Calculated properties

[GGA-PBE] ordered W₀.₈₇₅Mo₀.₁₂₅ [C2/m], -1.6% uniaxial strain along [010]: density of states within about 0.2 eV of the Fermi energy = 0.480 states/eV per atom, strain energy E_s = 4.758 meV atom⁻¹, stress along the uniaxial loading direction (positive for tension) = -6.035 GPa
[r²SCAN+rVV10] Rb-Li-La compound RbLi₄La [P6/mmm], -3% uniaxial strain along [0001], other dimensions held: density of states within about 0.2 eV of the Fermi energy = 0.799 states/eV per atom, strain energy E_s = 1.461 meV atom⁻¹, stress along the uniaxial loading direction (positive for tension) = -0.452 GPa
[r2SCAN meta-GGA] SnCSi6 [R3m], +0.5% biaxial strain in the (0001) plane: density of states within about 0.2 eV of the Fermi energy = 0.056 states/eV per atom
[GGA-PBE] indium phosphide (InP) [P6₃/mmc]: density of states within about 0.2 eV of the Fermi energy = 0.384 states/eV per atom, Fermi-surface average of v_F = 6.261 10⁵ m/s, polycrystalline shear modulus in the Voigt-Reuss-Hill approximation = 24.68 GPa, modulus of elasticity (Hill average) = 66.38 GPa, ΔE relative to the WZ phase = 300.9 meV atom⁻¹ [experiment: InP (F-43m): shear modulus 33 GPa, Young's modulus 95 GPa (polycrystal)]
[r²SCAN+D3(BJ)] Au-Sn-In compound Au₄SnIn [R3], at 8 GPa: density of states within about 0.2 eV of the Fermi energy = 0.274 states/eV per atom
[GGA-PBEsol] NiAs-type TiSb, started as P63/mmc: density of states within about 0.2 eV of the Fermi energy = 0.904 states/eV per atom, Fermi-surface average of v_F = 2.511 10⁵ m/s
[PBE+D3(BJ)] SbTe [P6₃/mmc] (remark: doubtful): density of states within about 0.2 eV of the Fermi energy = 0.723 states/eV per atom
[GGA-PBE] nickel germanide (Ni₂Ge) [P6₃/mmc], at 20 GPa: density of states within about 0.2 eV of the Fermi energy = 0.559 states/eV per atom
[LDA (VWN)] Ag-In compound AgIn [C2/m]: density of states within about 0.2 eV of the Fermi energy = 0.309 states/eV per atom, Fermi-surface average of v_F = 12.07 10⁵ m/s
[AM05] PdTaNbS6, sheet, +2% biaxial strain in its plane: density of states within about 0.2 eV of the Fermi energy = 0.154 states/eV per atom
[GGA-PBE] BaIn4Si3 [P4/mmm]: density of states within about 0.2 eV of the Fermi energy = 0.469 states/eV per atom
[GGA-PBE] hexagonal BaVSe₃ [P6₃/mmc], +2% biaxial strain in the (0001) plane: density of states within about 0.2 eV of the Fermi energy = 0.831 states/eV per atom, spin polarization near E_F = 76.17 %, strain energy E_s = 4.856 meV atom⁻¹, average of the two in-plane principal stresses (tension taken as positive) = 1.491 GPa
[DFT-LDA] ordered Hf₀.₇₅Ti₀.₂₅N [Pm3̄m]: density of states within about 0.2 eV of the Fermi energy = 0.369 states/eV per atom
[RPBE] α-Ga, -3.6% biaxial strain in the (001) plane, other dimensions held: density of states within about 0.2 eV of the Fermi energy = 0.213 states/eV per atom, strain energy E_s = 19.43 meV atom⁻¹, average of the two in-plane principal stresses (tension taken as positive) = -4.679 GPa
[GGA-PBE] TaSe2, sheet, on the lattice of VSe2: density of states within about 0.2 eV of the Fermi energy = 0.624 states/eV per atom
[GGA-PBEsol] tantalum indium selenide (TaInSe₂) [P6̄m2]: density of states within about 0.2 eV of the Fermi energy = 0.366 states/eV per atom, Fermi-surface average of v_F = 4.908 10⁵ m/s